{"compound": "orthorhombic CdK2Si", "space_group": "Cmcm", "method": "r²SCAN + SOC", "SOC-corrected r2SCAN band gap [eV]": 0.25}
{"compound": "cubic SrPbF6 (strontium hexafluoroplumbate)", "space_group": "Fm-3m", "method": "r²SCAN + SOC", "SOC-corrected r2SCAN band gap [eV]": 4.68}
{"compound": "trigonal BaCeAs2O8", "space_group": "P-3", "method": "r²SCAN + SOC", "SOC-corrected r2SCAN band gap [eV]": 1.70}
{"compound": "TlIn5Br6", "space_group": "C2/m", "method": "r²SCAN + SOC", "SOC-corrected r2SCAN band gap [eV]": 1.33}
{"compound": "LiGaSe2", "space_group": "Pna21", "measured": "band gap = 3.34 eV (single crystal, 298 K)", "method": "r²SCAN + SOC", "SOC-corrected r2SCAN band gap [eV]": 2.63}
{"compound": "triclinic C22H10N8PtS8", "space_group": "P-1", "method": "r²SCAN + SOC", "SOC-corrected r2SCAN band gap [eV]": 0.52}
{"compound": "hexagonal TlAs4O6Br", "space_group": "P6/mmm", "method": "r²SCAN + SOC", "SOC-corrected r2SCAN band gap [eV]": 3.67}
{"compound": "KCu2AsS3", "space_group": "P-1", "method": "r²SCAN + SOC", "SOC-corrected r2SCAN band gap [eV]": 1.38}
{"compound": "beta-calcium nitride", "measured": "Ca3N2 (α, anti-bixbyite, Ia-3): band gap = 1.55 eV", "method": "r²SCAN + SOC", "SOC-corrected r2SCAN band gap [eV]": 1.22}
{"compound": "monoclinic Al2Ca3N4", "space_group": "C2/m", "method": "r²SCAN + SOC", "SOC-corrected r2SCAN band gap [eV]": 1.81}
{"compound": "orthorhombic HfY2O5", "space_group": "Pnma", "method": "r²SCAN + SOC", "SOC-corrected r2SCAN band gap [eV]": 4.58}
{"compound": "triclinic C15H13Cl2NO2", "space_group": "P-1", "method": "r²SCAN + SOC", "SOC-corrected r2SCAN band gap [eV]": 3.25}
{"compound": "Fr2PtH2", "space_group": "I4/mmm", "method": "r²SCAN + SOC", "SOC-corrected r2SCAN band gap [eV]": 1.29}
{"compound": "Rb2TiF8", "space_group": "C2/m", "method": "r²SCAN + SOC", "SOC-corrected r2SCAN band gap [eV]": 3.40}
{"compound": "orthorhombic AlAuTe2", "space_group": "Ibam", "method": "r²SCAN + SOC", "SOC-corrected r2SCAN band gap [eV]": 1.03}
{"compound": "CaSnSiO5", "space_group": "C2/c", "method": "r²SCAN + SOC", "SOC-corrected r2SCAN band gap [eV]": 4.26}